Calculated properties

- NiZrO3 (R-3): HSE06 formation energy -2.6 eV per atom
- HfNb₂WN₄ (Pmm2, no. 25): PBEsol formation energy -1.2 eV per atom